{"compound": "orthorhombic GaB5N4As2", "space_group": "Amm2, No. 38", "method": "LDA", "formation energy per atom [eV atom⁻¹]": -0.20}
{"compound": "tetragonal ScHgInC2", "space_group": "P-4m2, No. 115", "method": "PET-OMAD-S (machine-learned potential)", "formation energy per atom [eV atom⁻¹]": 0.88}
{"compound": "rhombohedral LaYAl2S6", "space_group": "R32, No. 155", "method": "SevenNet-l3i5 (machine-learned potential)", "formation energy per atom [eV atom⁻¹]": -1.48}
{"compound": "rhombohedral PbSnAs2", "space_group": "R3m, No. 160", "method": "PBEsol+D3(BJ)", "remark": "doubtful: it includes the strain energy of another functional's geometry", "formation energy per atom [eV atom⁻¹]": 0.19}